* BaSrMgTeO6 (Cm, No. 8): PBEsol mean distance from the Mg site to its 6 nearest neighbours 2.080 Å